DFT results

With r2SCAN+rVV10, we obtain for a surface Ru atom (bonded to 9 Ru, and to O of the adsorbate; level with the adsorbate-free surface's top heavy atom; one of 2 alike) beside the adsorbed product of the step OMe* → H2C=O* + H* (earlier: OMe is adsorbed alone) on adsorbate-free Ru(0001) (coverage 0.99 per nm²) (remark: the product may have lower forms) a shortest bond length Ru-Ru of 2.58 Å, a longest bond length Ru-Ru of 2.76 Å and a bond length Ru-O (to the adsorbate) of 2.12 Å.